{"compound": "tetragonal FeHfGe", "space_group": "P4/nmm", "system": "neutral Hf interstitial (Hfᵢ), cell size N_atoms = 24", "method": "LAK", "remark": "doubtful: the average over energy may be far from the value at the Fermi level itself, and can even change the other way", "density of states within about 0.4 eV of the Fermi level [states/eV per atom]": 0.443}
{"compound": "tetragonal Bi₂NiO₆", "space_group": "P4₂/mnm", "system": "Cl atom occupying an O lattice site (Cl_O) (next to 1 Ni), substituted fraction x = 1/24", "method": "r2SCAN", "density of states within about 0.4 eV of the Fermi level [states/eV per atom]": 0.091, "spin polarisation near the Fermi level [%]": -18.97, "net spin moment of the cell [μB]": 7.961, "largest spin moment on one atom [μB]": 1.661}